First-principles data

DFT-LDA predicts that wurtzite AlN co-doped with Ca (8.33% of cation sites) and Ti (8.33% of cation sites) (zero external stress, single Al40Ca4Ti4N48 SQS cell, concerted ferroelectric switching via layered hexagonal geometry) (remark: not checked against measurements) has a polarization reversal barrier of 141.6 meV per formula unit, an energy of the polarization-reversed state with respect to the starting state, for a fixed dopant arrangement of 14.3 meV per formula unit and a half of the polarisation reversal 2P_s along the c-axis of 127.4 μC/cm².
HSE06 on r²SCAN+rVV10 geometries gives wurtzite Al0.75Sc0.25N with Ge on 18.8% of the cation sites and compensating vacancies on 6.25% of the cation sites (stress-free, one quasi-random Al24Sc12Ge9N48 cell, lowest unconstrained path found for polarization reversal in 48 formula units) (remark: not checked against measurements) a polarization reversal barrier of 49.4 meV per formula unit.
DFT-LDA gives polar orthorhombic (Pca21) Hf0.5Zr0.5O2 with Mg on 3.12% of the cation sites and compensating vacancies on 1.56% of the O sites ((111) film biaxially strained by -1%, one Zr16Hf15MgO63 SQS, P reversal in 32 f.u., lowest path found, path unconstrained) (remark: not checked against measurements) a polarization reversal barrier of 35.8 meV per formula unit.
r²SCAN+rVV10 gives wurtzite-type GaN with boron substituted on 4.17% of the cation sites ((0001) thin film, in-plane biaxial strain -1%, one Ga46B2N48 quasirandom supercell, homogeneous ferroelectric switching along the path through the planar h-BN-like configuration) (remark: not checked against measurements) a polarization reversal barrier of 584.7 meV per formula unit and an energy of the polarization-reversed state with respect to the starting state, for a fixed dopant arrangement of 0.0 meV per formula unit.
DFT-LDA predicts that wurtzite-type AlN with lanthanum substituted on 16.7% of the cation sites ((0001) thin film, in-plane biaxial strain +1%, one Al40La8N48 quasirandom supercell, homogeneous ferroelectric switching along the path through the planar h-BN-like configuration) (remark: not checked against measurements) has a polarization reversal barrier of 384.4 meV per formula unit, an energy of the polarization-reversed state with respect to the starting state, for a fixed dopant arrangement of 10.7 meV per formula unit and a half of the polarisation reversal 2P_s along the c-axis of 118.4 μC/cm².
HSE06 on r²SCAN+rVV10 geometries gives wurtzite-phase GaN in which 2.08% vacancies on the cation sublattice are compensated by 2.08% vacancies on the nitrogen sublattice (stress: 0, cell: Ga47N47, polarization switching: homogeneous, path: via layered hexagonal) (remark: not checked against measurements) a polarization reversal barrier of 420.0 meV per formula unit.
GGA-PBEsol gives ZrO2 (polar orthorhombic, No. 29) doped with Y and Ta on 3.12% and 3.12% of the cation sites respectively (σ = 0, Zr30YTaO64 SQS (one configuration), homogeneous P reversal through Pbcm, O anions traversing the metal planes) (remark: not checked against measurements) a polarization reversal barrier of 135.1 meV per formula unit, an energy of the polarization-reversed state with respect to the starting state, for a fixed dopant arrangement of 0.0 meV per formula unit and a half of the polarisation reversal 2P_s along the c-axis of 66.5 μC/cm².
HSE06 on r²SCAN+rVV10 geometries gives polar orthorhombic (Pca21) Hf0.5Zr0.5O2 with La on 3.12% of the cation sites, Sc on 3.12% of the cation sites and compensating vacancies on 1.56% of the O sites (stress-free, one quasi-random Hf15Zr15LaScO63 cell, uniform polarization reversal through the tetragonal structure) (remark: not checked against measurements; the tetragonal structure is distorted) a polarization reversal barrier of 50.5 meV per formula unit.
HSE06 on r²SCAN+rVV10 geometries predicts that Ti-alloyed polar Pca2₁ Hf0.5Zr0.5O2 with Ti on 3.12% of cation sites (fully relaxed, one Zr16Hf15TiO64 SQS, uniform switching through the tetragonal P4_2/nmc structure) (remark: not checked against measurements) has a polarization reversal barrier of 51.9 meV per formula unit.
DFT-LDA gives Hf0.5Zr0.5O2 in the polar orthorhombic Pca2_1 phase ((001) thin film, in-plane biaxial strain -1%, one Hf16Zr16O64 quasirandom supercell, homogeneous ferroelectric switching with the path passing through the tetragonal polymorph) (remark: not checked against measurements) a polarization reversal barrier of 58.4 meV per formula unit and a half of the polarisation reversal 2P_s along the c-axis of 59.4 μC/cm².
DFT-LDA predicts that polar orthorhombic (Pca21) HfO2 with Ce on 6.25% of the cation sites (stress-free, one quasi-random Hf30Ce2O64 cell, lowest unconstrained path found for polarization reversal in 32 formula units) (remark: not checked against measurements) has a polarization reversal barrier of 55.7 meV per formula unit.
DFT-LDA predicts that wurtzite AlN co-doped with Mg (8.33% of cation sites) and Ti (8.33% of cation sites) (zero stress, single Al40Mg4Ti4N48 SQS, lowest-energy unconstrained switching path found, 48 f.u. reversed) (remark: not checked against measurements) has a polarization reversal barrier of 79.6 meV per formula unit.
GGA-PBEsol predicts that wurtzite Al0.67Sc0.33N with La on 8.33% of the cation sites ((0001) film at +2% biaxial strain, one quasi-random Al28Sc16La4N48 cell, lowest unconstrained path found for polarization reversal in 48 formula units) (remark: not checked against measurements) has a polarization reversal barrier of 43.4 meV per formula unit.
GGA-PBEsol predicts that polar orthorhombic (Pca21) HfO2 with Mg on 3.12% of the cation sites and compensating vacancies on 1.56% of the O sites ((001) thin film, in-plane biaxial strain -3%, one Hf31MgO63 quasirandom supercell, homogeneous ferroelectric switching with the path passing through the tetragonal polymorph) (remark: not checked against measurements) has a polarization reversal barrier of 67.3 meV per formula unit, an energy of the polarization-reversed state with respect to the starting state, for a fixed dopant arrangement of 12.4 meV per formula unit and a half of the polarisation reversal 2P_s along the c-axis of 59.0 μC/cm².
r²SCAN+rVV10 predicts that polar orthorhombic (Pca21) Hf0.5Zr0.5O2 with Be on 6.25% of the cation sites and compensating vacancies on 3.12% of the O sites (zero stress, single Hf15Zr15Be2O62 SQS, lowest-energy unconstrained switching path found, 32 f.u. reversed) (remark: not checked against measurements; the saddle is unconfirmed; may be too low) has a polarization reversal barrier of 89.5 meV per formula unit.
GGA-PBEsol gives ZrO2 (polar orthorhombic, No. 29) doped with In and Ta on 12.5% and 12.5% of the cation sites respectively (fully relaxed, one Zr24In4Ta4O64 SQS, uniform switching through the tetragonal P4_2/nmc structure) (remark: not checked against measurements) a polarization reversal barrier of 49.1 meV per formula unit, an energy of the polarization-reversed state with respect to the starting state, for a fixed dopant arrangement of 0.4 meV per formula unit and a half of the polarisation reversal 2P_s along the c-axis of 53.0 μC/cm².
r²SCAN gives polar orthorhombic (Pca21) HfO2 with Ca on 3.12% of the cation sites and compensating vacancies on 1.56% of the O sites ((111) film biaxially strained by +2%, one Hf31CaO63 SQS, P reversal in 32 f.u., lowest path found, path unconstrained) (remark: not checked against measurements; the path passes a structure below both polar states) a polarization reversal barrier of 30.3 meV per formula unit.
r²SCAN+rVV10 predicts that polar orthorhombic (Pca21) HfO2 with Zr on 75% of the cation sites, with the dopants filling adjacent cation planes in turn, normal to the polar phase's a axis (stress-free, Zr24Hf8O64 cell, uniform polarization reversal with the polar and spacer layers swapping roles) (remark: not checked against measurements; another path to the same state is lower) has a polarization reversal barrier of 103.6 meV per formula unit.
HSE06 on r²SCAN+rVV10 geometries predicts that ZrO2 in the polar orthorhombic Pca2_1 structure with Y replacing 6.25% and Sc replacing 6.25% of the cations, charge-balanced by vacancies on 3.12% of the O sites (σ = 0, Zr28Y2Sc2O62 SQS (one configuration), homogeneous P reversal through Pbcm, O anions traversing the metal planes) (remark: not checked against measurements; a more distorted form of the stress-free polar phase is lower) has a polarization reversal barrier of 170.0 meV per formula unit.
DFT-LDA predicts that polar orthorhombic (Pca21) ZrO2 with Ce on 6.25% of the cation sites, with the dopants filling adjacent cation planes in turn, normal to the polar phase's c axis (stress-free, Zr30Ce2O64 cell, lowest unconstrained path found for polarization reversal in 32 formula units) (remark: not checked against measurements; its saddle is one of uniform reversal) has a polarization reversal barrier of 20.9 meV per formula unit.
r²SCAN gives Te-alloyed polar Pca2₁ ZrO2 with Te on 12.5% of cation sites (unstressed, a single quasi-random Zr28Te4O64 supercell, uniform P reversal in which polar and spacer layers trade places) (remark: not checked against measurements) a polarization reversal barrier of 74.6 meV per formula unit, an energy of the polarization-reversed state with respect to the starting state, for a fixed dopant arrangement of 6.7 meV per formula unit and a half of the polarisation reversal 2P_s along the c-axis of 42.3 μC/cm².
HSE06 on r²SCAN+rVV10 geometries gives HfO2 (polar orthorhombic, No. 29) doped with La and Nb on 6.25% and 6.25% of the cation sites respectively (zero stress, single Hf28La2Nb2O64 SQS, lowest-energy unconstrained switching path found, 32 f.u. reversed) (remark: not checked against measurements) a polarization reversal barrier of 36.7 meV per formula unit.
HSE06 on r²SCAN+rVV10 geometries predicts that wurtzite-type Al0.67Sc0.33N with gallium substituted on 8.33% of the cation sites ((0001) film biaxially strained by 0%, one Al28Sc16Ga4N48 SQS, P reversal in 48 f.u., lowest path found, path unconstrained) (remark: not checked against measurements) has a polarization reversal barrier of 63.9 meV per formula unit.
r²SCAN predicts that Ge-alloyed polar Pca2₁ ZrO2 with Ge on 3.12% of cation sites (unstressed, a single quasi-random Zr31GeO64 supercell, uniform P reversal in which polar and spacer layers trade places) (remark: not checked against measurements) has a polarization reversal barrier of 26.0 meV per formula unit, an energy of the polarization-reversed state with respect to the starting state, for a fixed dopant arrangement of 0.0 meV per formula unit and a half of the polarisation reversal 2P_s along the c-axis of 46.7 μC/cm².